compound	symmetry	case	method	result
Cs5F4Cl	C2/m	(110) surface, 8.1 Å film	hybrid DFT (HSE06)	average distance from each atom to its closest neighbor 2.805 Å; slab thickness d between the centres of the outermost atoms 7.512 Å; shortest interatomic distance d$_{min}$ 2.658 Å
La3Rh2CuIn3	P-62m	(10-10) surface, 13.0 Å film	DFT (r2SCAN)	average distance from each atom to its closest neighbor 2.845 Å; slab thickness d between the centres of the outermost atoms 11.85 Å; shortest interatomic distance d$_{min}$ 2.720 Å
FePt2Au	P4/mmm	(110) surface, 3.9 Å film	DFT (PBEsol)	average distance from each atom to its closest neighbor 2.602 Å; slab thickness d between the centres of the outermost atoms 2.073 Å; shortest interatomic distance d$_{min}$ 2.520 Å
LaPdIn$_2$	Cmcm, no. 63	(001)-oriented surface, 18.7 Å film	DFT (r2SCAN)	average distance from each atom to its closest neighbor 2.871 Å; slab thickness d between the centres of the outermost atoms 17.71 Å; shortest interatomic distance d$_{min}$ 2.762 Å
Hf$_3$NbCN$_2$	Imm2, no. 44	(010)-oriented surface, 4.5 Å film	DFT (r2SCAN)	average distance from each atom to its closest neighbor 2.203 Å; slab thickness d between the centres of the outermost atoms 2.642 Å; shortest interatomic distance d$_{min}$ 2.142 Å
LaFAt$_2$	R3m, no. 160	2D slab, 3 layers	HSE06+D3	average distance from each atom to its closest neighbor 2.948 Å; vertical distance between the top and bottom atoms 21.25 Å; average layer spacing d$_{avg}$ 8.302 Å
Ca$_2$BiAs	P4/mmm, no. 123	(110)-oriented surface, 10.0 Å film	DFT (r2SCAN)	average distance from each atom to its closest neighbor 3.152 Å; slab thickness d between the centres of the outermost atoms 8.108 Å; shortest interatomic distance d$_{min}$ 3.041 Å
InAl2As3	Pmn21	(010) surface, 12.4 Å film	hybrid DFT (HSE06)	average distance from each atom to its closest neighbor 2.488 Å; slab thickness d between the centres of the outermost atoms 10.63 Å; shortest interatomic distance d$_{min}$ 2.467 Å
In$_4$HgSe$_3$	Pmn2$_1$, no. 31	(110)-oriented surface, 12.0 Å film	DFT (r2SCAN)	average distance from each atom to its closest neighbor 2.703 Å; slab thickness d between the centres of the outermost atoms 10.84 Å; shortest interatomic distance d$_{min}$ 2.568 Å
TiV$_6$Mo$_5$	Cmmm, no. 65	(010)-oriented surface, 12.9 Å film	DFT (r2SCAN)	average distance from each atom to its closest neighbor 2.582 Å; slab thickness d between the centres of the outermost atoms 10.80 Å; shortest interatomic distance d$_{min}$ 2.535 Å
Ag2MnCr2S6	C2/m	(010) surface, 15.4 Å film	DFT (r2SCAN)	average distance from each atom to its closest neighbor 2.345 Å; slab thickness d between the centres of the outermost atoms 13.93 Å; shortest interatomic distance d$_{min}$ 2.258 Å
Pd$_2$Zn$_3$Al$_2$	C2/m, no. 12	(001)-oriented surface, 12.6 Å film	DFT (r2SCAN)	average distance from each atom to its closest neighbor 2.611 Å; slab thickness d between the centres of the outermost atoms 11.48 Å; shortest interatomic distance d$_{min}$ 2.551 Å